Calculated properties

Formula  Symmetry  Case  Method  Result
MnSnN2  No. 12  -  MACE-MPA-0 (machine-learned potential)  Hill-averaged shear modulus GH 39.53 GPa; VRH Young's modulus 107.1 GPa; ν_VRH 0.355; polycrystalline longitudinal elastic wave velocity vl 5.024 km/s; vt (polycrystal) 2.382 km/s; ΘD (elastic) 348.3 K
Co2Ni3Si10  No. 71  uniaxial strain ∥ [010]: +0.8%  MACE-MPA-0 (machine-learned potential)  atomic volume 13.2 Å^3/atom